{"compound": "H abstraction from CH3CH(CH3)OH* forming CH3CH(CH3)O* and H* on Rh(111) functionalized with 1.9 acac per nm²", "system": "1.57 nm² cell, acac: acetylacetonate", "method": "optB88-vdW//rev-vdW-DF2", "remark": "the same calculation in rev-vdW-DF2 missed its lab check on clean surfaces' barriers; the barrier may be too high, as the path starts above the reactants' lowest state; the clean surface's cell may differ in width", "coverage-induced shift of the transition-state energy from its clean-surface value, both relative to the gas phase [eV]": -0.02}
{"compound": "α-cristobalite SiO2(101) surface with 4.9 single silanol groups per nm²", "system": "band of the O-H stretch of OH bonded to Si (one mode per cell) at the reacting site after the step Al-O-H* + HfCl4 → Al-O-HfCl3* + HCl (earlier: AlMe3 monomer binds at O-H and loses Me as CH4, then H2O replaces the grafted group's Me with OH, releasing CH4 (twice)), slab model with a cell area of 1.6 nm²", "method": "DFT-PBEsol", "remark": "the product may have lower forms", "mean length of the bonds involved in the stretch [Å]": 0.975}
{"compound": "a-In-Zn-O (cation ratio In:Zn = 5:1)", "system": "O atom (neighbours In at 2.15 Å (which has 5 O), In at 2.19 Å (5 O), In at 2.23 Å (5 O), In at 2.62 Å (5 O); 1.94 Å from the defect) at an O vacancy (charge 0; the missing O was bonded to 4 In; nearest metals In at 2.0 Å, In at 2.1 Å, In at 2.3 Å, In at 2.4 Å and In at 3.5 Å)", "method": "r2SCAN with a full core hole", "remark": "such values missed their lab check; a learned potential made the glass; it may ionize in a larger cell", "defect-induced shift of the same atom's O K-edge onset [eV]": -0.23, "O K-edge absorption centroid shift relative to the same atom without the defect [eV]": -0.49}
{"compound": "monoclinic HfO2", "space_group": "P21/c", "system": "Mg on Hf's site next to Si on Hf's site, charge -1, spin 1/2, about C1 symmetry, nucleus: O with 1 O at 2.08 Å and 3 Hf at 2.09 to 2.15 Å, 2.08 Å from the atom with the most spin", "method": "DFT-HSE06", "remark": "this charge is never the stable one", "¹⁷O HFC principal value Aii (lowest in magnitude) [MHz]": -6.35, "oxygen-17 hyperfine interaction tensor eigenvalue with the middle absolute value [MHz]": -7.00, "principal component of A(¹⁷O) with the largest absolute value [MHz]": -226, "core contribution to the ¹⁷O Fermi contact term [MHz]": 62.5}
{"compound": "wurtzite AlN", "system": "silicon–vacancy complex (Si_Al–v_Al), charge 0, spin 1, about C1 symmetry, nucleus: Al with 4 N at 1.87 to 1.89 Å, 1.89 Å from the atom with the most spin", "method": "DD-PBE0 on HSE06 geometries", "²⁷Al nuclear quadrupole coupling constant (NQCC) [MHz]": 3.80, "spin density integrated over the atom's Voronoi cell [electrons]": 0.004}
{"compound": "In replacing Hf near the interface of an amorphous HfO2 layer on amorphous InGa3Zn2O8", "system": "5.7 Å from interface 1 in a-HfO2, coordinated by 7 O", "method": "TASK", "remark": "one site in one model; a metastable level in HSE06; the glass itself may hold the carrier; the same calculation in HSE06 missed its lab check", "(0/-1) charge transition level above the VBM of amorphous InGa3Zn2O8 [eV]": 0.43}
{"compound": "reaction chd* → cyclo[CH2CHCHCHCHCH]* + H* on Ru(0001) precovered with 2.5 acac per nm²", "system": "1.59 nm² cell, acac: acetylacetonate, chd: 1,3-cyclohexadiene", "method": "r2SCAN+rVV10//rev-vdW-DF2", "remark": "the same calculation in rev-vdW-DF2 missed its lab check on clean surfaces' barriers; the clean surface's cell may differ in width", "coverage-induced shift of the transition-state energy from its clean-surface value, both relative to the gas phase [eV]": 1.33}
{"compound": "zinc-blende Si0.5Ge0.5", "system": "fluorine–oxygen complex (F_i–O_i), an ordered alloy, charge 0, spin 1/2, about Cs symmetry, nucleus: Si with 4 Ge at 2.38 to 2.40 Å, 2.38 Å from the atom with the most spin", "method": "r2SCAN on HSE06 geometries", "remark": "this charge is never the stable one; sensitive to the k-mesh", "spin density integrated over the atom's Voronoi cell [electrons]": 0.046}
{"compound": "cubic Ni", "space_group": "Fm-3m", "system": "vacancy-assisted diffusion of substitutional magnesium on nickel sites, path: the lowest for long-range travel", "method": "RPBE", "remark": "this method missed its lab check", "migration volume (positive if pressure raises the barrier) [Å^3]": 1.8, "rate of change of the diffusion barrier with equibiaxial tensile strain in the (111) plane, lowest value over orientations [meV/%]": -37, "biaxial strain sensitivity of the activation energy for migration, (111) plane, tension positive, signed maximum over orientations [meV/%]": -21, "smallest signed change in migration barrier per unit tensile strain over all orientations, uniaxial stress along [100] [meV/%]": -80, "(∂Em/∂ε)_max over orientations, uniaxial stress along [100], tension positive [meV/%]": 47}
{"compound": "amorphous Ga2O3", "system": "O atom (bonded to 3 Ga; 2.86 Å from the defect) at interstitial H (charge -1; as H on metal; nearest metals Ga at 1.6 Å, Ga at 1.9 Å, Ga at 2.9 Å, Ga at 3.0 Å and Ga at 3.4 Å)", "method": "DFT-r2SCAN", "remark": "not checked against measurements; a learned potential made the glass; usually not the lowest form at this charge; includes a lasting rearrangement of the glass; without the cell's charged background, about 0.2 eV higher per unit of positive charge; with the core hole its sign may differ", "initial-state O 1s core-level binding energy shift relative to the O average in the defect-free film [eV]": -0.43, "O 1s binding energy shift without final-state effects, relative to the same atom in the absence of the defect [eV]": 0.19}
{"compound": "a proton bound to N at the 180° domain wall on (21-30) in wurtzite AlN", "system": "an IDB* with a kink every 2½ cells, whose step moves those kinks, charge +1, one defect per 123 Å² of wall", "method": "r2SCAN+rVV10", "distance from H to its nearest bonded neighbor at the lowest-energy domain-wall site [Å]": 1.02, "H Bader charge at the energetically favored wall site [e]": 0.27, "d_min(H) in the preferred domain [Å]": 1.01, "Bader charge on H in the energetically favored domain [e]": 0.23}
{"compound": "pristine Cu(110)", "system": "ordered monolayer of the phosphonic acid C4H11O3P (R-PO(OH)2 → RPO3H* + ½ H2, R = butyl), coverage 3.72 molecules nm⁻², 1 per surface cell", "method": "rev-vdW-DF2", "remark": "not checked against measurements", "substrate work function before coating [eV]": 4.73}
{"compound": "GaAs (110) surface, bare before adsorption, with 8.9 × 10¹⁴ F atoms/cm² adsorbed", "system": "in-plane supercell area: 1.35 nm2", "method": "r2SCAN+rVV10", "remark": "a rebuilt layer, which a real surface needn't reach", "average Bader atomic charge before the modification, for lifted surface Ga bonded to 5 of the added F [e]": 0.68, "average Bader atomic charge after the modification, for lifted surface Ga bonded to 5 of the added F [e]": 2.17}
{"compound": "4H-SiC", "system": "aluminum–beryllium complex (Al_Si–Be_Si), 4H polytype, charge -1, spin 1, on the hexagonal site of Si and the hexagonal site of Si, about C1 symmetry, nucleus: Si with 4 C at 1.84 to 1.90 Å, 1.87 Å from the atom with the most spin", "method": "DFT-HSE06", "remark": "the ground state is unsure", "spin density integrated over the atom's Voronoi cell [electrons]": 0.006, "s-orbital spin population in the atom's PAW sphere [electrons]": -0.003, "p-projected spin magnetization within the atom's PAW sphere [electrons]": -0.005, "atomic d spin population ρd (PAW sphere) [electrons]": 0.010}
{"compound": "pristine Au(111)", "system": "ordered monolayer of the alkyne C12H5F17 (R-C≡CH → RCC* + ½ H2, R = 1H,1H,2H,2H-perfluorodecyl), coverage 2.75 molecules nm⁻², 1 per surface cell", "method": "BEEF-vdW on rev-vdW-DF2 geometries", "remark": "this kind of calculation missed its lab check; such changes were mostly too negative; without the herringbone reconstruction", "WF shift vs. uncoated substrate [eV]": -0.19}
{"compound": "a shorted capacitor of polar (Pca21) HfO2 (001) between LaO-ended LaNiO3(001) electrodes", "system": "8 cation planes thick, cubic perovskite LaNiO3 strained to fit the film, abrupt single-domain model, polarization counted from cubic fluorite", "method": "RPBE on r2SCAN+rVV10 geometries", "remark": "not checked against measurements; the electrode is strained by up to 6.6%; an electrode reconstructed", "out-of-plane electric field E_film (negative if opposed to the polarization P) [MV/cm]": -1.8}
{"compound": "cubic In2O3", "space_group": "Ia-3", "system": "bixbyite structure, shear on (011) along [100], other stress components relaxed", "method": "RPBE", "remark": "the same calculation in r2SCAN missed its lab check; earlier instabilities weren't tested", "ideal shear strength τ_max (first peak of true stress vs. strain) [GPa]": 8.65}
{"compound": "Pt", "space_group": "Fm-3m", "system": "interstitial Br, under 1 bar each of HBr and H2, if no compound forms", "method": "RPBE on rescaled r2SCAN geometries", "remark": "not checked against measurements; run without spin, though r2SCAN would give the crystal moments; the small cell strains the interstitial, raising its energy", "log10 of the bromine solubility (atoms per host atom) at 100 °C": -101.1, "log10 of the bromine solubility (atoms per host atom) at 400 °C": -58.5, "log10 of the bromine solubility (atoms per host atom) at 800 °C": -38.7}
{"compound": "orthorhombic Ni2Si", "space_group": "Pnma", "system": "sodium atom occupying a silicon lattice site", "method": "PBEsol on r2SCAN geometries", "remark": "not checked against measurements", "heat of solution of sodium (references: bulk Na and bulk Si) [eV]": 3.38}
{"compound": "cubic ordered In0.75Al0.25As", "space_group": "P-43m", "system": "calcium atom occupying an indium lattice site, ordered alloy, chemical potentials referenced to the elemental phases", "method": "r2SCAN+rVV10 with HSE06 band edges", "remark": "not checked against measurements", "formation energy with the Fermi level at midgap [eV]": -0.26, "lowest-formation-energy charge state at midgap [e]": -1}
{"compound": "silicon-rich hydrogenated amorphous silicon nitride (SiN:H) with 13% H (modelled as Si52N56H16)", "system": "one H2 molecule, at one cell's bottleneck, in a ring of 9 Si and 5 N atoms, centred 1.3 Å from the nearest atom of the undisturbed glass, closest contact H to H 1.91 Å", "method": "r2SCAN+rVV10", "remark": "the glass is a bond-switching model", "length of the diffusive jump over the energy barrier [Å]": 4.3, "maximum displacement of any glass atom between the initial and final states of the hop [Å]": 0.7, "ETS − E(shallower site) for that single hop at coarser settings [eV]": 0.78, "barrier height of that single hop above the lower of its two minima, at coarser numerical settings [eV]": 1.07}
{"compound": "aqueous conversion of [Co(NH2OH)3(H2O)3]²⁺ (octahedral, quartet, ligand bound by 1 O on N and 2 amine N, protonated at O on N ×2 and amine N) to [Co(NH2OH)3(H2O)3]²⁺ (octahedral, doublet, ligand bound by 3 amine N, protonated at O on N ×3)", "system": "ligand, in any protonation state: hydroxylamine", "method": "ωB97M-V/SMD//B3LYP-D4 with no outer waters", "remark": "not checked against measurements", "standard Gibbs free energy change at 25 °C [kJ/mol]": 37.5}
{"compound": "Ru-on-Al substitutional defect at a CsCl-type RuAl Σ5 (210)[001] symmetric tilt CSL boundary", "system": "2.51 at/nm² of solute", "method": "DFT-r2SCAN", "remark": "the functionals differ on the solute's moment", "local magnetic moment on the Ru solute [Bohr magnetons]": 0.30}
{"compound": "Si(111), with one OH on each top Si atom, after replacing 0.9 OH per nm² by Cl", "system": "1.15 nm² cell", "method": "HSE06//r2SCAN+rVV10", "remark": "r2SCAN+rVV10 missed its lab check on level shifts", "vacuum level shift relative to the unmodified surface, referenced to the electrostatic potential deep in the slab [eV]": 0.24}
{"compound": "decomposition of AlH3(N(CH3)3)* to AlH3* + N(CH3)3* on Mo(110) with a preadsorbed I layer of 5.3 nm⁻²", "system": "periodic surface cell of 1.12 square nanometres", "method": "optB88-vdW//rev-vdW-DF2", "remark": "the same calculation in rev-vdW-DF2 missed its lab check on clean surfaces' barriers; the layer rearranges into a higher form than its reference, and a lower one may exist; no saddle, and the path may rise further", "Ea,app along the proposed path (gas-phase reactant as reference) [eV]": -0.73}
{"compound": "first reaction intermediate in the aqueous-phase scission of the Si–N linkage of SiF3–NHSiH3 (modelling SiNₓ) by F⁻", "system": "6 further explicit waters, etchant at 1 mol/L, associative path; at this point: adduct", "method": "ωB97M-V/SMD//B3LYP-D4", "Wiberg bond order (WBO) of the silicon–nitrogen bond to the leaving group": 0.75, "q_IAO(central Si) [e]": 2.00, "IAO atomic charge on the departing N atom [e]": -1.19}
{"compound": "perovskite BaTiO3 with 1 Zn for Ti and 2 Nb for Ti in 8 formula units", "system": "lowest arrangement found, stress-free, space group Cm, pseudocubic axes a ≤ b ≤ c", "method": "DFT (LDA)", "remark": "the same calculation in r2SCAN+rVV10 missed its lab check; the cell is polar, so this may be a frozen ferroelectric's response", "frequency of the soft mode polarized along a [1/cm]": 93, "soft-mode frequency ωs in the b direction [1/cm]": 93, "soft-mode wavenumber along c [1/cm]": 106, "proportion of the ionic dielectric response along a arising from the soft phonon": 0.15, "Δε_soft/ε_ion along b": 0.15, "c-axis soft-mode contribution normalized to the c-axis ionic dielectric constant": 0.14}
{"compound": "a-InGaZnO (In:Ga:Zn = 4:1:1)", "system": "In atom (neighbours O at 2.13, 2.14, 2.14 and 2.15 Å; H at 1.85 Å; nearest metal In at 3.28 Å; 1.85 Å from the defect) at interstitial H (charge -1; as H on metal; nearest metals In at 1.8 Å, In at 2.1 Å, Zn at 3.0 Å, In at 3.1 Å and In at 3.4 Å)", "method": "DFT-r2SCAN", "remark": "not checked against measurements; a learned potential made the glass; usually not the lowest form at this charge; without the cell's charged background, about 0.2 eV higher per unit of positive charge; with the core hole its sign may differ", "initial-state In 1s core-level binding energy shift relative to the In average in the defect-free film [eV]": 0.10, "In 1s binding energy shift without final-state effects, relative to the same atom in the absence of the defect [eV]": -0.24}
{"compound": "pre-reactive complex for the protonolysis reaction Al(CH3)(NH2)Cl + NH3 → Al(NH2)2Cl + CH4 in the gas phase", "system": "multiplicity = 1", "method": "PBE0-D3(BJ)//ωB97X-D3(BJ)", "remark": "not checked against measurements", "enthalpy minus the summed enthalpies of the isolated reactants, all at 298 K [kJ/mol]": -105.6}
{"compound": "N_O in amorphous In-Ga oxide (In:Ga = 1:5)", "method": "HISS", "remark": "a learned potential made the glass; not checked against measurements, and a related check on crystals missed; the sites that gave a value needn't be typical", "site-to-site standard deviation of the oxygen vacancy filling energy (from ½N2, charge +2 → -1, EF at the conduction band minimum) [eV]": 1.33}
{"compound": "Si2H6* dissociation to 2 SiH3* on the Si termination of TaSi2(10-12), precovered with 9.2 Cl per nm²", "system": "periodic surface cell of 1.53 square nanometres", "method": "rev-vdW-DF2", "remark": "this method missed its lab check on clean surfaces' barriers; the layer has a lower arrangement that the search missed; the surface itself rearranges; counts from the reactant's rearranged layer; the top may be too high, as its layer is in a higher form than the reactant's; may include a further rebuilding of the surface; the layer is metastable; only an estimate, as no saddle converged", "saddle-point energy with respect to the gaseous reactant [eV]": 2.45}
{"compound": "reaction SiCl* → Cl* + Si* on Si-terminated NiSi2(111) precovered with 15.6 Si per nm²", "system": "periodic surface cell of 1.15 square nanometres", "method": "harmonic transition-state theory on rev-vdW-DF2", "remark": "this method missed its lab check on clean surfaces' barriers; the surface itself rearranges; the barrier may be too high, as the path starts above the reactants' lowest state", "200 °C forward rate constant, log10(k/s⁻¹)": 3.5, "300 °C forward rate constant, log10(k/s⁻¹)": 5.2, "400 °C forward rate constant, log10(k/s⁻¹)": 6.3, "log10(k_rev/s⁻¹) at 300 °C, per site at unit coverages": 6.3}